{"compound": "PtMg11La", "space_group": "#12", "method": "r2SCAN", "ρλ along the worst axis [×10⁻¹⁶ Ω m²]": 19.5}